reaction Rh(CH2CHCHCH2)(Cp)* → Rh(Cp)* + CH2CHCHCH2* on Rh(211) precovered with 7.9 NH per nm², surface cell area 1.78 nm² by optB88-vdW//rev-vdW-DF2 (remark: the same calculation in rev-vdW-DF2 missed its lab check on clean surfaces' barriers; it binds differently on the clean surface) → transition-state destabilisation relative to the clean surface, both energies referenced to the gas (positive = less stable) 3.17 eV
MoO2Br2(ads) → MoO2Br(ads) + Br(ads) on Mo(321) at a H precoverage of 10.8 nm⁻², surface cell area 1.11 nm² by optB88-vdW//rev-vdW-DF2 (remark: the same calculation in rev-vdW-DF2 missed its lab check on clean surfaces' barriers; the layer rearranges into a higher form than its reference, and a lower one may exist; the clean surface's value is doubtful) → transition-state destabilisation relative to the clean surface, both energies referenced to the gas (positive = less stable) 1.59 eV
the reaction SiHCl3* → SiCl3* + H* on Si-terminated C54-TiSi2(111) precovered with 8.8 Br per nm², 1.36 nm² cell by rev-vdW-DF2 (remark: this method missed its lab check on clean surfaces' barriers; the layer has a lower arrangement that the search missed; the surface itself rearranges; the search may have missed a lower arrangement of the layer; may include a further rebuilding of the surface; the layer is metastable; the clean surface's value is doubtful) → transition-state destabilisation relative to the clean surface, both energies referenced to the gas (positive = less stable) 1.64 eV
reaction Ru(EtCp)2* → Ru(EtCp)* + (EtCp)* on Ru(0001) precovered with 7.5 CO per nm², surface cell area 1.59 nm² by RPBE//rev-vdW-DF2 (remark: the clean surface's value is doubtful; DFT didn't follow the whole path) → transition-state destabilisation relative to the clean surface, both energies referenced to the gas (positive = less stable) 0.49 eV